Calculated properties

formula	space group	system	theory	remark	result
SnPtSSe3	No. 12	freestanding sheet, 2 layers	LDA	-	calculated band-gap energy 0.4 eV
ordered Mg2Hf0.5Zr0.5O4	No. 12	neutral Hf on the Mg site (Hf_Mg) (6-fold site), 28-atom cell	r²SCAN	doubtful: the moment doesn't fit the electron count, so bands are partly filled on this k-mesh	total magnetization of the cell 1.5 Bohr magnetons; largest single-site spin moment (m_max) 0.370 Bohr magnetons
CoCdAs	No. 129	neutral vacant As site (Va_As), 24-atom cell	PBEsol	-	average outward breathing displacement of the defect's nearest neighbours 0.236 Å; largest displacement of a host atom 0.546 Å
Li2SbAsO6	R3	-	r²SCAN	-	alloy formation enthalpy from the R-3 parent compounds LiAsO3 and LiSbO3 10.69 meV/atom
In2NP	No. 160	neutral vacant P site (Va_P), 28-atom cell, from the pure elements	PET-OMat-S (machine-learned potential)	-	formation enthalpy 0.3 eV
LaB6(111)	No. 221	9.5 Å film	PBEsol	-	N(E) within ~0.2 eV of E_F 0.084 states/eV per atom
CrMo3C2N2(11-20)	No. 164	5.7 Å film	PBEsol	doubtful	N(E) within ~0.2 eV of E_F 0.703 states/eV per atom
ordered KCl0.75Br0.25	No. 166	Ba replacing K (Ba_K) (next to 6 Cl), under +1% of biaxial strain in the (0001) plane ({111} on the underlying cubic axes), 1 in 16	PET-MAD-S 1.6 (machine-learned potential)	-	substitution energy -0.6 eV
Fe7WNi2	Amm2	-	PET-OMat-S (machine-learned potential)	-	mean atomic volume 12 A^3/atom
ordered TaAs0.5P0.5(010)	No. 44	5.1 Å film	PBEsol	-	work function Φ 4.6 eV
Hf2Si3C5	No. 8	vanadium replacing Hf (site 1 of 2), 1 in 6	LAK	-	total magnetization of the cell 1 Bohr magnetons; largest single-site spin moment (m_max) 0.569 Bohr magnetons
HfVO4	No. 14	-	PBEsol	without LO-TO splitting	highest-frequency Γ mode without LO–TO splitting 761 cm⁻¹
ordered Zr0.25Ti0.75O2	No. 65	Bi replacing Ti (Bi_Ti) (site 1 of 2), 1 in 6	PBEsol	-	unit cell dimension a 6.663 Å; b lattice parameter 6.704 Å; c-axis lattice parameter 6.192 Å; mean distance between the dopant and its 6 nearest neighbours 2.192 Å; relative variation of the volume per atom 5.385 %
MoPt2Si3	No. 26	Sb replacing Si (Sb_Si) (next to 1 Mo, 5 Pt and 2 Si), 1 in 12	PBEsol	-	N(E) within ~0.4 eV of E_F 0.237 states/eV per atom
ordered Mg0.5Zn0.5SiO3	No. 146	-	PBE	doubtful	harmonic mean of the directional hole effective masses 2.401 m_0
ordered AgAl0.5Ga0.5Te2	No. 82	-	PBEsol	-	harmonic mean of the directional hole effective masses 0.158 m_0; alloy formation enthalpy from the I-42d parent compounds AgAlTe2 and AgGaTe2 0.935 meV/atom